Simulation summary

## solid Mo(C4H6F3O)4O (C4H6F3O has SMILES CC(C)([O-])C(F)(F)F), molecular crystal, space group P-1, hypothetical packing copied from the W analogue
r2SCAN+rVV10//rev-vdW-DF2 results
remark: the same calculation in rev-vdW-DF2 missed its lab check on differences between like compounds; melting and decomposition are ignored; a very soft mode may overstate the entropy and pressure
base-10 logarithm of the vapor pressure in Pa at 125 °C: -0.5

## the gas-phase ligand exchange InCl3 + BBr3 → InBrCl2 + BBr2Cl
r2SCAN-D4//ωB97X-D3(BJ) results
remark: not checked against measurements
ΔH$_{rxn}$ at 298 K: -30.0 kJ/mol

## loss of one H atom from adsorbed Si$_{2}$H$_{6}$ to the Mo(110) surface, leaving SiH$_{3}$SiH$_{2}$* and H*, at a bromine precoverage of 3.6 atoms per nm², supercell area of 1.12 nm²
optB88-vdW//rev-vdW-DF2 results
remark: the same calculation in rev-vdW-DF2 missed its lab check on clean surfaces' barriers; an adsorbate has partly split; it may split as it lands; a reactant or product has no intact minimum; further bonds break past the saddle
activation energy from the adsorbed reactant: 0.05 eV

## Pca2₁ Hf$_{0.5}$Zr$_{0.5}$O$_{2}$ with Sr on 6.25% and Nb on 12.5% of the cation sites, zero stress, one Hf$_{13}$Zr$_{13}$Nb$_{4}$Sr$_{2}$O$_{64}$ SQS supercell, coherent switching path through the t-phase
r2SCAN+rVV10 results
V$_{TS}$ per cation: 34.02 Å3
calculated energy gap (at the transition state): 3.5 eV

## monoclinic HfO$_{2}$($\bar{1}$11) hydroxylated to 2.3 bridged and 2.3 terminal OH groups/nm², Br atom (in Br3Si; bonded to Si, and to Hf of the surface; one of 2 alike) of reacted SiBr4 (split into Br3Si (on Hf and O) and Br (on Hf)), adsorbate coverage of 0.76 per nm²
HSE06 ΔSCF on r2SCAN+rVV10 geometries results
remark: not checked against measurements; other products may be lower
ΔBE(Br 3d5/2) vs. Br bonded to Si in SiBr$_{4}$(g): -1.81 eV

## β-Si$_{3}$N$_{4}$(0001) (clean, reconstructed surface), recoil ejection of Si from the surface, Si bonded to 3 N atoms of the slab and 0.66 Å lower than the highest atom, initial velocity along the outward normal, 1.50 nm² supercell, T = 0 K
r2SCAN molecular dynamics results
remark: not checked against measurements
estimated kinetic energy of outward center-of-mass motion of escaped SiN for a recoil of 17.81 eV: 1.39 eV
estimated kinetic energy of outward center-of-mass motion of escaped SiN for a recoil of 18.88 eV: 2.05 eV

## alpha-NbO2 [I41/a], F on O's site, on the 16f site with 3 Nb neighbours at a mean 2.08 Å
HSE06 results
remark: a lower state may be missing; may be too shallow; this method missed its lab check on levels
0–0 transition energy for hole capture starting from charge state 0: 1.16 eV
Franck-Condon shift d$_{FC}$ for capture of a hole by a center of charge 0: 0.52 eV
average vibrational quantum for hole capture by a center of charge 0: 76 meV
Huang–Rhys factor (lower bound) for hole capture in the 0 charge state: 6.8
classical barrier ΔE$_{b}$ for non-radiative hole capture in the 0 charge state: 0.20 eV
luminescence band maximum for radiative capture of a hole by the defect with charge 0: 0.64 eV

## TiO$_{2}$(101) (anatase, clean surface), ordered monolayer of the thiol C6HF5S (R-SH → RS* + H*, R = pentafluorophenyl, H* on a surface anion)
optB88-vdW on rev-vdW-DF2 geometries results
remark: this kind of calculation missed its lab check
surface coverage that minimizes the energy per molecule (out of 2.07, 2.58 and 3.45): 2.58 molecules/nm²

## pristine AlN(10$\bar{1}$0), ordered monolayer of the thiol C11H22S (R-SH → RS* + H*, R = undec-10-enyl, H* on a surface anion)
BEEF-vdW on rev-vdW-DF2 geometries results
remark: not checked against measurements; a small difference, which magnifies errors
differential reaction energy per molecule from 2.59 to 3.24 molecules/nm² (negative = favorable): -3.7 eV
differential reaction energy per molecule from 3.24 to 4.32 molecules/nm² (negative = favorable): -3.0 eV

## Al$_{3}$Sc [Pm$\bar{3}$m, No. 221], L1₂, sheared along [001] on (110), normal and other shear stresses relaxed
r2SCAN results
elastic strain energy per atom at a shear strain of 21%: 175.9 meV atom⁻¹

## SiGe (F-43m) with Tl on 1.56% of the Si sites (3.7×10²⁰ cm⁻³), ordered alloy, periodic array of neutral dopants, at the undoped r2SCAN lattice, no spin-orbit coupling
LAK on r2SCAN geometries results
remark: not checked against measurements
free-hole count per dopant: 1

## 4H-SiC [P63mc], Mg on Si's site next to interstitial H, on the quasi-cubic site of Si, net spin 1 μB at charge 0 and 0 μB at charge -1
r2SCAN results
remark: such values missed their lab check
E$_{rel}$ (q = 0, from the q = -1 geometry): 0.18 eV
HR factor, q = 0, starting at the q = -1 geometry: 2.5
effective mode energy in charge state 0, one-dimensional 0/-1 configuration coordinate: 48 meV
E$_{rel}$ (q = -1, from the q = 0 geometry): 0.23 eV
HR factor, q = -1, starting at the q = 0 geometry: 3.1
effective mode energy in charge state -1, one-dimensional 0/-1 configuration coordinate: 60 meV

## reaction Al(EtCp)I* → AlI* + (EtCp)* on Al-terminated Ni2Al3(10-11)
rev-vdW-DF2 results
remark: this method puts whole depositions too far uphill
energy of reaction with all species adsorbed separately: -0.58 eV

## interstitial-type O defect near the boundary of non-crystalline Al$_{2}$O$_{3}$ on non-crystalline InGa$_{3}$Zn$_{2}$O$_{8}$, located 4.4 Å inside the amorphous InGa$_{3}$Zn$_{2}$O$_{8}$ layer from interface 1, coordinated by 1 In + 2 O at charge +2 and by 1 Ga + 1 In + 1 Zn at charge -2
HSE06 results
remark: one site in one model; the defect moves or rebonds away from this site; its depth differs with its charge; this method missed its lab check
defect level (0/-2) above E$_{V}$ of a-InGa$_{3}$Zn$_{2}$O$_{8}$: 1.65 eV
(0/-2) charge transition level below the CBM of amorphous InGa$_{3}$Zn$_{2}$O$_{8}$: 1.21 eV
defect level (0/-2) above E$_{V}$ of a-Al$_{2}$O$_{3}$: 1.42 eV
(0/-2) charge transition level below the CBM of amorphous Al$_{2}$O$_{3}$: 4.02 eV

## zircon-type ZrSiO$_{4}$, La$_{\mathrm{Zr}}$-Y$_{\mathrm{Zr}}$ complex, most stable configuration of each charge state
HSE06 results
remark: not checked against measurements
Ω$_{rel}$ at q = 0: 26.5 Å3

## process Hf(NH$_{2}$)Br$_{2}$(a) → Hf(HBr)(NH)Br(a) at the Hf/N-terminated HfN(100) surface
r2SCAN+rVV10//rev-vdW-DF2 results
remark: the same calculation in rev-vdW-DF2 missed its lab check; the path's real top is probably higher; probably too high; only an estimate, as no saddle converged
activation energy from the adsorbed reactant: 2.50 eV